cleavage of chlorine from surface-bound SiCl2F, with SiClF and Cl both staying adsorbed, on TaSi2(10-12) terminated by silicon by harmonic transition-state theory on optB88-vdW//rev-vdW-DF2 (remark: the same calculation in rev-vdW-DF2 missed its lab check on barriers) → log10 of the forward rate constant in s⁻¹ (200 °C) 10.7, log10 of the forward rate constant in s⁻¹ (300 °C) 11.0, log10 of the forward rate constant in s⁻¹ (400 °C) 11.3, log10 of the backward rate constant in s⁻¹ (300 °C, per site at unit coverages) 9.8